Calculated properties

According to r²SCAN, Ba3Ga2O6 (I4/mmm) has an energy of formation of -2.58 eV/atom.
At the SG4 level, Y2Cu2In (P4/mbm) (+1.6% uniaxial strain along [110]) shows a volume of 20.6 Å³/atom.
According to B3LYP, rhombohedral In2Al3P5 (indium aluminum phosphide) (R3m) (+2% (0001) biaxial strain) has a calculated smallest direct gap of 2.708 eV.
At the r2SCAN+D3(BJ) level, orthorhombic C3H20N4S10 (Fmm2) (at a pressure of 1.5 GPa) shows a volume of 12.3 Å³/atom.